Compound	Space group	System	Method	Remark	Result
Y4SiSeS2	P2/m	neutral Se vacancy, 32-atom cell, from the pure elements	rev-vdW-DF2	doubtful: it includes the strain energy of another functional's geometry	energy of formation 4.30 eV
Hf3Co2CuAu2	Ama2	-	r2SCAN+rVV10	-	electronic DOS in a window of about ±0.4 eV centered on the Fermi energy 0.625 states/eV per atom